{"compound": "TlSe", "space_group": "P63/mmc", "system": "(10-10) surface, 9.0 Å film", "method": "MACE-MPA-0 (machine-learned potential)", "surface energy γ [J m-2]": 0.06}